Calculated properties

TaN(100) (cubic, clean, distorted), surface Ta atom (bonded to H and 5 N; 0.7 Å below the adsorbate-free surface's top heavy atom) beside intact adsorbed SiHMe3, 0.65 nm⁻² coverage by r²SCAN+rVV10 (remark: the thin slab distorts; the surface is metastable, as it has a lower form; at best metastable, as a reacted form is lower) → r(Ta-H) 2.00 Å, min. Ta-N bond distance 2.18 Å, maximum bond distance r_max(Ta–N) 2.28 Å
bare Ta(110) surface, surface Ta atom (bonded to H and 10 Ta, and to Si of the adsorbate; level with the adsorbate-free surface's top heavy atom) beside reacted SiH2I2 (split into SiH (on Ta), H (on Ta) and 2 × I (on Ta)), 0.81 nm⁻² coverage by r²SCAN+rVV10 (remark: other products may be lower) → r(Ta-H) 1.99 Å, Ta-Ta bond length (min) 2.77 Å, largest bond length d(Ta–Ta) 3.53 Å, surface–adsorbate Ta–Si bond length 2.56 Å